Simulation summary

crystal, system, method, remark, result
reaction Ru(cymene)(chd)* → Ru(cyclo[C(CH(CH3)2)CHCHC(CH2)CHCH])(chd)* + H* on Ru(0001) precovered with 0.6 cymene per nm², "1.59 nm² cell, chd: 1,3-cyclohexadiene, cymene: p-cymene", rev-vdW-DF2, -, "C-H bond length in the transition state (breaking bond) 1.41 Å; absolute value of the transition-state imaginary frequency, frozen slab 813 cm^-1; net Bader charge on the adsorbate in the activated complex -0.30 e; zero-point vibrational energy correction to the forward reaction barrier -0.11 eV"
bond-breaking step that turns adsorbed CH3N(CH3)CH2CH2NCH3 into adsorbed CH3N(CH3)CH2CHNCH3 plus hydrogen adatom on Ni/Si-terminated NiSi(111), -, rev-vdW-DF2, -, "C-H bond length in the transition state (breaking bond) 1.67 Å; absolute value of the transition-state imaginary frequency, frozen slab 849 cm^-1; net Bader charge on the adsorbate in the activated complex -0.90 e; zero-point vibrational energy correction to the forward reaction barrier -0.17 eV"
reaction Rh(acac)(CO)2* + O* → Rh(CH3C(O)CHC(CH2)O)(CO)2* + OH* on Rh(111) precovered with 7.6 O per nm², "1.57 nm² cell, acac: acetylacetonate", rev-vdW-DF2, "the layer rearranges into a higher form than its reference, and a lower one may exist; the search may have missed a lower arrangement of the layer", "C-H bond length in the transition state (breaking bond) 1.48 Å; TS H···O distance (bond formation) 1.15 Å; absolute value of the transition-state imaginary frequency, frozen slab 898 cm^-1; net Bader charge on the adsorbate in the activated complex -0.67 e; zero-point vibrational energy correction to the forward reaction barrier -0.16 eV"
surface reaction CH3NC(CH2)NCH3* → CH3NC(CH2)NCH2* + H* on the Si-terminated MnP-type RhSi(011) surface (axes b < a < c), -, rev-vdW-DF2, -, "C-H bond length in the transition state (breaking bond) 1.74 Å; absolute value of the transition-state imaginary frequency, frozen slab 394 cm^-1; net Bader charge on the adsorbate in the activated complex -1.13 e; zero-point vibrational energy correction to the forward reaction barrier -0.17 eV"
dissociation of adsorbed CH3CH2CH2CH2 into adsorbed CH3CH2CH2CH and an adsorbed H atom on Al-terminated γ-TiAl(110), -, rev-vdW-DF2, -, "C-H bond length in the transition state (breaking bond) 1.51 Å; absolute value of the transition-state imaginary frequency, frozen slab 1011 cm^-1; net Bader charge on the adsorbate in the activated complex -1.52 e; zero-point vibrational energy correction to the forward reaction barrier -0.19 eV"
elementary step CH2CHCH* + * → CH2CHC* + H* on Ir(111), -, rev-vdW-DF2, -, "C-H bond length in the transition state (breaking bond) 1.50 Å; absolute value of the transition-state imaginary frequency, frozen slab 799 cm^-1; net Bader charge on the adsorbate in the activated complex -0.35 e; zero-point vibrational energy correction to the forward reaction barrier -0.12 eV"
elementary step CH2CHCHCCH2* + * → CH2CCHCCH2* + H* on Mo(111), -, rev-vdW-DF2, -, "C-H bond length in the transition state (breaking bond) 1.48 Å; absolute value of the transition-state imaginary frequency, frozen slab 1016 cm^-1; net Bader charge on the adsorbate in the activated complex -1.79 e; zero-point vibrational energy correction to the forward reaction barrier -0.18 eV"
elementary step cyclo[C(CCH)CHCHCHCH]* → cyclo[C(CCH)CCHCHCH]* + H* on the Al/Ir-terminated IrAl(110) surface, -, rev-vdW-DF2, -, "C-H bond length in the transition state (breaking bond) 1.53 Å; absolute value of the transition-state imaginary frequency, frozen slab 822 cm^-1; net Bader charge on the adsorbate in the activated complex -1.38 e; zero-point vibrational energy correction to the forward reaction barrier -0.15 eV"
elementary step CH3C(CH)CH3* + * → CH3C(CH)CH2* + H* on Cu(111), -, rev-vdW-DF2, -, "C-H bond length in the transition state (breaking bond) 1.72 Å; absolute value of the transition-state imaginary frequency, frozen slab 930 cm^-1; net Bader charge on the adsorbate in the activated complex -0.53 e; zero-point vibrational energy correction to the forward reaction barrier -0.18 eV"
scission of CH2CHCHCCH2* into CH2CCHCCH2* and H* on the (011) face of PtSi terminated by Si (axes b < a < c), -, rev-vdW-DF2, -, "C-H bond length in the transition state (breaking bond) 1.85 Å; absolute value of the transition-state imaginary frequency, frozen slab 578 cm^-1; net Bader charge on the adsorbate in the activated complex -1.22 e; zero-point vibrational energy correction to the forward reaction barrier -0.16 eV"
elementary step cyclo[CH2CH2CH2CH2CH]* → cyclo[CH2CH2CH2CHCH]* + H* on the Co/Si-terminated CoSi(100) surface, -, rev-vdW-DF2, -, "C-H bond length in the transition state (breaking bond) 1.54 Å; absolute value of the transition-state imaginary frequency, frozen slab 798 cm^-1; net Bader charge on the adsorbate in the activated complex -0.17 e; zero-point vibrational energy correction to the forward reaction barrier -0.13 eV"
surface reaction CH3CH2CH(a) → CH3CH2C(a) + H(a) on the Si termination of TiSi(210) (unit cell axes b < c < a), -, rev-vdW-DF2, -, "C-H bond length in the transition state (breaking bond) 1.65 Å; absolute value of the transition-state imaginary frequency, frozen slab 1009 cm^-1; net Bader charge on the adsorbate in the activated complex -1.38 e; zero-point vibrational energy correction to the forward reaction barrier -0.15 eV"
CH2CHCH* → CHCHCH* + H* on the Al-terminated θ-CuAl2(001) surface, -, rev-vdW-DF2, -, "C-H bond length in the transition state (breaking bond) 1.65 Å; absolute value of the transition-state imaginary frequency, frozen slab 907 cm^-1; net Bader charge on the adsorbate in the activated complex -2.32 e; zero-point vibrational energy correction to the forward reaction barrier -0.19 eV"
the reaction CH2* → CH* + H* on Co(0001), -, rev-vdW-DF2, -, "C-H bond length in the transition state (breaking bond) 1.58 Å; absolute value of the transition-state imaginary frequency, frozen slab 729 cm^-1; net Bader charge on the adsorbate in the activated complex -0.51 e; zero-point vibrational energy correction to the forward reaction barrier -0.08 eV"
hydrogen loss from adsorbed CH3CH(CH2)O (CH3CH(CH2)O* → CH3CH(CH)O* + H*) on the Si/Ti-terminated C54-TiSi2(131) slab with bulk axes a < b < c, -, rev-vdW-DF2, -, "C-H bond length in the transition state (breaking bond) 1.76 Å; absolute value of the transition-state imaginary frequency, frozen slab 930 cm^-1; net Bader charge on the adsorbate in the activated complex -1.67 e; zero-point vibrational energy correction to the forward reaction barrier -0.16 eV"
elementary step CCHCH(O)CH2CC* + * → CCCH2CH(O)CC* + H* on W(110), -, rev-vdW-DF2, -, "C-H bond length in the transition state (breaking bond) 1.55 Å; absolute value of the transition-state imaginary frequency, frozen slab 858 cm^-1; net Bader charge on the adsorbate in the activated complex -3.07 e; zero-point vibrational energy correction to the forward reaction barrier -0.15 eV"